Simulation summary

At the HISS level, fluorine incorporated in place of oxygen in an amorphous InGaZnO4 network quenched at 3 kelvin per picosecond (O site originally coordinated by Zn (1.99 Å) and two In (2.03, 2.05 Å), E_F at the CBM, referenced to ½F2 and ½O2) (remark: a learned potential made the glass; not checked against measurements; one site in one model) shows a formation energy (charge +1) of -0.45 eV.

According to rev-vdW-DF2, ring fragment cyclo[C(C(C)2)CHCHC(CH2)CHCH] adsorbed on the Ru(0001) facet (remark: this method missed its lab check) has a formation energy (against CH4(g) and H2(g)) of 9.01 eV.

At the rev-vdW-DF2 level, surface-bound CH3CHC on (001)-oriented, Mo/N-terminated beta-phase Mo2N (remark: this method missed its lab check) shows a formation energy (against CH4(g) and H2(g)) of 1.73 eV.

According to r2SCAN+rVV10//rev-vdW-DF2, C2 adsorbed on Mo(110) precovered with 10.7 O per nm² (1.12 nm² cell) (remark: the same calculation in rev-vdW-DF2 missed its lab check on clean surfaces; the layer rearranges into a higher form than its reference, and a lower one may exist; the layer has a lower arrangement that the search missed) has a formation energy (against CH4(g) and H2(g)) of 3.80 eV and a change in adsorption energy from the clean surface (positive if weaker) of 2.02 eV.

At the RPBE//rev-vdW-DF2 level, CNH2(ads) on Rh(111) (remark: the same calculation in rev-vdW-DF2 missed its lab check) shows a formation energy (against CH4(g), NH3(g) and H2(g)) of 1.32 eV.

At the HSE06 hybrid DFT level, self-localized holes in the peroxide configuration (q = +2) in an amorphous In-Ga-O network with 1 In to every 2 Ga (localized within a few Å of an O site at the valence band maximum, originally coordinated by one Ga (1.95 Å) and two In (2.14, 2.23 Å), Fermi level at the CBM, referenced to the defect-free film) (remark: a learned potential made the glass; not checked against measurements, and a related check on crystals missed; one site in one model) shows a formation energy (charge +2) of 2.98 eV.

At the optB88-vdW//rev-vdW-DF2 level, Ir(cyclo[CCH2CH2CHCHCH2CH2CH])(EtCp) adsorbed on Ir(111) (remark: the same calculation in rev-vdW-DF2 missed its lab check) shows a formation energy (against Ir(s), CH4(g) and H2(g)) of 11.99 eV.

According to HSE06 hybrid DFT, N_O in amorphous In-Ga-Zn-O (In:Ga:Zn = 3:1:1) (O site initially coordinated by four In (2.10, 2.18, 2.23, 2.40 Å), Fermi level at the CBM, chemical potentials from ½N2 and ½O2) (remark: a learned potential made the glass; not checked against measurements, and a related check on crystals missed; a single hole may be bound too weakly; one site in one model) has a formation energy (charge 0) of 4.85 eV.

According to HSE06 hybrid DFT, an O vacancy near the interface of monoclinic ZrO2 with its (001) face on amorphous SiO2 (5.9 Å into the monoclinic ZrO2 from interface 1, at a site bonded to 3 Zr, Fermi level at the VBM of monoclinic ZrO2, against O2 molecules) (remark: one site in one model; not checked against measurements) has a formation energy (charge +2) of -1.28 eV, a formation energy (charge +1) of 2.29 eV, a formation energy (charge 0) of 6.35 eV, a formation energy (charge -1) of 11.40 eV and a formation energy (charge -2) of 16.66 eV.

According to DD-PBE0, F on O's site in amorphous In-Zn oxide (In:Zn = 1:1) (at an O site originally bonded to Zn at 1.87 Å, Zn at 1.95 Å, In at 2.03 Å, Fermi level at the conduction band minimum, against ½F2 and ½O2) (remark: a learned potential made the glass; not checked against measurements; one site in one model) has a formation energy (charge +1) of -1.02 eV and a formation energy (charge -1) of -0.70 eV.